Simulation summary

## monoclinic NbSr2N3 (#15), calculated at 300 K
r²SCAN results
median MFP of heat-carrying phonons: 18 nm
median phonon group velocity (heat-carrying modes): 2.5 km/s
median τ of heat-carrying phonons: 6.8 ps

## orthorhombic Sc4As3S (#65)
r²SCAN results
phonon cutoff frequency: 288 cm⁻¹
average phonon wavenumber: 196 cm⁻¹
θ_D (from mean phonon frequency): 375 K
max. phononic bandgap width: 0 cm⁻¹
zero-point vibrational energy (ZPVE): 36.4 meV/atom
specific heat at constant volume at 298 K: 0.422 J g⁻¹ K⁻¹

## CsCu2Cl3 (Cmcm), electrons
r2SCAN with spin–orbit coupling results
maximum power factor per unit relaxation time (PF/τ) at 300 K: 2.6 ×10¹⁰ W/(m K² s)
maximum power factor per unit relaxation time (PF/τ) at 600 K: 7.1 ×10¹⁰ W/(m K² s)
maximum power factor per unit relaxation time (PF/τ) at 900 K: 12 ×10¹⁰ W/(m K² s)

## rhombohedral Pb3Li8 (#166)
r²SCAN results
bulk resistivity at room temperature: 22.0 uOhm cm